DFT results

formula, system, method, remark, result
unsupported 5-cation-layer ZrO2 (111) slab cleaved from the centrosymmetric orthorhombic Pbcn phase, "indexing cell 5.0 Å × 5.6 Å × 5.2 Å, O-to-NH substitution density of 2 per 48 Å² per side", one-shot HSE06 on r²SCAN+rVV10 orbitals and geometries, not checked against measurements; the Pbcn crystal isn't quite a minimum; the bare film is only metastable; it may have no barrier to the lower form; only metastable, "ΔE per O → NH substitution vs. the bare slab (NH3 in, H2O out, negative if favorable) 1.183 eV"
"slab model of the tetragonal Hf0.5Zr0.5O2 (001) surface (P42/nmc, free-standing, 6 cation layers)", "indices defined for lattice constants 3.6, 3.6, 5.2 Å, hafnium and zirconium occupying alternate planes, double-sided adsorption with 1 NH3 per side in a 26 Å² cell", PBEsol on r²SCAN+rVV10 geometries, "not checked against measurements; the film left that phase as it relaxed, and what it became depends on the search; the bare film is only metastable", E_ads per NH3 on the clean slab (negative if exothermic) -1.527 eV
free-standing (010) slab of polar orthorhombic (Pca21) HfO2 with 4 cation layers, "polar along c, each face carrying 2 × 2 F in place of 2 O per 26 Å²", HSE06 on r²SCAN+rVV10 geometries, not checked against measurements; the bare film is only metastable; it may have no barrier to the lower form; only metastable, "reaction energy relative to the bare film per O replaced by 2 F, consuming HF and releasing H2O (negative if favorable) -2.334 eV; ionization potential change ΔI compared with the bare slab (bulk valence band top to vacuum level, both faces averaged) 1.13 eV"